Calculated properties

| Compound | Space group | System | Functional | Remark | Result |
|---|---|---|---|---|---|
| Hf$_3$SnO$_8$ | P$\bar{4}$m2 | - | HSE06 | - | theoretical minimum direct band gap 4.287 eV |
| MoPt4 | I4/m | +2.4% biaxial strain in the (001) plane, other dimensions held | PET-MAD-S 1.6 (machine-learned potential) | - | E$_{strain}$ 27.38 meV atom⁻¹; average in-plane stress (σ$_{xx}$ + σ$_{yy}$)/2 (tensile > 0) 11.44 GPa |
| MgZnS2 | P-4m2 | -0.75% biaxial strain in the (001) plane | HSE06 | - | softest optical mode frequency at q = 0 (negative if unstable) 102.6 cm-1 |
| TaVW$_6$ | Cmmm | - | r2SCAN | doubtful | electronic density of states near the Fermi level (within about 0.2 eV) 0.304 states/eV per atom |